{"formula": "BaO₅Pr₂Zn", "sg": "I4/mcm", "case": "(112) surface, outermost layer half a plane of Zn₂O₂, subsurface O", "xc": "r2SCAN", "Δz of surface O (positive away from the slab center) [Å]": -0.34, "Δz of surface Zn (positive away from the slab center) [Å]": -0.29}